chlorine incorporated in place of oxygen in a low-density amorphous InGaZnO4 network (mass density 5.24 g/cm³), at an O site with original bond lengths of 1.84 and 1.84 Å (Ga–O) and 2.04 Å (Zn–O), E_F at the CBM, relative to ½Cl2 and ½O2; HSE06 (relaxed in HSE06) (remark: a learned potential made the glass; not checked against measurements; one site in one model); ΔE_f (charge +1): 1.95 eV; ΔE_f (charge -1): 3.36 eV
amorphous SiO2 with a surface OH density of 4.1 nm⁻², etch step (*O)2Si(OH)2 + H2O(g) + NH3(g) → (*O)Si(OH)3 + *OH + NH3(g) (H2O breaking the Si-O back bond, with NH3 as the proton's relay; once the site has reacted with 1 H2O), reaction site: Si, initial bonds to O: 1.61, 1.63, 1.63 and 1.63 Å, bond broken: 1.63 Å, cell area: 1.45 nm²; rev-vdW-DF2//r2SCAN+rVV10 (remark: r2SCAN+rVV10 missed its lab check on barriers; a higher saddle may lie on the way; one patch of a glass that a learned potential made; one site of one small amorphous model; the surface is metastable, as it has a lower form); activation energy from the adsorbed state: 1.07 eV; transition-state energy relative to the separated reactants: -0.50 eV; backward barrier from a reaction intermediate: 0.53 eV; ΔE_overall (maximum of later-state minus earlier-state energy, incl. desorption): 1.35 eV